DFT results

1. rhombohedral In2AlGaS6 [R3, no. 146]: PBE+D3 calculated band gap E_g 0.68 eV
2. hexagonal LuNbSe4 [P-6m2, no. 187], Mo-on-Nb substitution, -1% (0001) epitaxial strain, dopant fraction 1/4: vdW-DF-cx (remark: doubtful: it includes the strain energy of another functional's geometry) energy of substitution 0.75 eV
3. orthorhombic GaIn3Sb3As [Aem2, no. 39]: PBE (remark: doubtful: it includes the strain energy of another functional's geometry) ΔE_mix vs. Pmm2 GaIn3As4 and Pmm2 GaIn3Sb4 9.387 meV per atom
4. triclinic Hf4TiSnS12 [P-1, no. 2]: LDA (remark: doubtful: it includes the strain energy of another functional's geometry) formation energy per atom -1.41 eV per atom
5. trigonal Sn2SiGe3 [P3m1, no. 156], neutral Sn antisite on the Si site, relative to the pure elements, supercell of 24 atoms: SevenNet-0 (machine-learned potential) E_form 0.04 eV
6. monoclinic CdBiS2Br(1 0 0) surface [C2/m, no. 12], 6.6 Å thick: HSE06@PBE calculated smallest direct gap 1.795 eV
7. Na4IrO4 [I4/m], (001) surface, 9.4 Å film: r2SCAN+rVV10 vacuum work function 3.35 eV
8. B3 MgO(1 1 0) surface, 8.2 Å thick: PBE CBM depth below vacuum 2.70 eV; vs measured: MgO (rocksalt, Fm-3m): electron affinity 0.85 eV (300 K)
9. Cd2HgSeTe2 [P3m1]: HSE06 calculated largest spacing between adjacent energy levels near the Fermi level 0.558 eV, calculated energy gap between occupied and unoccupied states 0.558 eV
10. clinopyroxene MgGeO3 [C2/c], (001) surface, 7.7 Å film: PBE mean nearest-neighbor separation 1.808 Å, height difference between the highest and lowest nuclei in the film 6.517 Å, minimum nearest-neighbour distance 1.708 Å
11. Ag(1 1 1) surface, 12.0 Å thick: PET-OMAD-S (machine-learned potential) surface energy γ 0.98 J/m²; vs measured: Ag (Fm-3m): mean surface energy 1.13 J/m² (solid-vapor)
12. MoCrSiGe [P21], (001) surface, 9.7 Å film: PBEsol calculated band gap E_g 0.00 eV
13. MoWTe4, sheet: Stillinger-Weber (force field) (remark: doubtful: the cell and its end members may not have kept one structure) enthalpy of mixing from the two-dimensional end members MoTe2 and WTe2 of the same structure type 0.001 meV per atom
14. monoclinic CdSn5O6 [Pm, no. 6], atomically thin sheet, 2 monolayers: LDA (remark: doubtful) ionization energy 4.27 eV
15. trigonal InAl2P3 [P3m1, no. 156], Si-on-Al substitution (site 2 of 2), on 1 of 8 sublattice sites: B3LYP (remark: doubtful) net μ_spin per cell 0.500 μB, largest local magnetic moment (spin contribution) 0.012 μB
16. cubic SrF2 [Fm-3m, no. 225], neutral H at an interstitial site, supercell of 24 atoms, under fluorine-rich conditions: SevenNet-l3i5 (machine-learned potential) E_form 2.39 eV
17. monoclinic ZnTa2O6(0 0 1) surface [C2, no. 5], 11.7 Å thick: HSE06@PBE CBM depth below vacuum 1.74 eV
18. monoclinic ordered Zr0.5Ti0.5O2(0 1 0) surface [P2_1/m, no. 11], 3.6 Å thick: WC CBM depth below vacuum 4.09 eV
19. TaSi2, (0001) film, about 9 Å thick, with Al for the outermost Si: PBEsol vacuum work function 4.23 eV
20. tetragonal GeS2 [I-42d], (110) surface, 5.9 Å film: rev-vdW-DF2 (remark: doubtful: it includes the strain energy of another functional's geometry) surface energy γ 0.70 J/m²
21. rhombohedral Al2NP [R3m, no. 160], neutral Al monovacancy (3-fold site), periodic cell with 28 atoms: PBEsol mean outward relaxation of the nearest neighbours around the defect 0.484 Å, maximum host-atom displacement 0.493 Å
22. hexagonal Sn(0001) surface [P6_3/mmc, no. 194], hydrogen-terminated film, 7.7 Å thick: PBE CBM depth below vacuum 4.59 eV
23. orthorhombic CoNiSi4(1 0 0) surface [Pmmn, no. 59], 5.7 Å thick: LDA (remark: doubtful: it includes the strain energy of another functional's geometry) surface energy γ 1.94 J/m²
24. monoclinic ordered ThSe0.5S2.5 [Pm, no. 6], atomically thin sheet, 2 monolayers: r2SCAN+rVV10 (remark: doubtful) electron band mass 0.38 m_e